Computed values

## ScIn3Se6 (space group R3m, No. 160)
HSE06+D3(BJ) results
calculated smallest direct gap: 1.363 eV